Computed values

## low-cristobalite SiO2 (101) facet terminated by single silanols at 4.9/nm², O atom (in C8H8O2Ru; bonded to C; accepting an H bond from O; one of 2 alike) of the adsorbed product of the step Ru(chd)(CO)3 → Ru(chd)(CO)2* + CO (chd = 1,3-cyclohexadiene), coverage 0.61 per nm²
PBEsol ΔSCF on r2SCAN+rVV10 geometries results
remark: its lab check passed, but had no case like this; the product may have lower forms
O 1s binding energy (referenced to the vacuum level of the adsorbate-free surface, calibrated to one measured line): 538.25 eV
ΔEB(O 1s) relative to the substrate line: 0.31 eV